Task: estimate the r2SCAN meta-GGA result for monoclinic InBi₂S₄I [C2/m, No. 12] (+1.5% biaxial strain in the (001) plane).
Answer: E_strain 2.978 meV atom⁻¹ and ⟨σ_∥⟩ (tension positive) 1.164 GPa